DFT results

1. Sr2CuO2Br2 in I4/mmm, +2.4% biaxial strain in the (100) plane: PBE+D3(BJ)+U electronic DOS in a window of about ±0.2 eV centered on the Fermi energy 0.127 states/eV per atom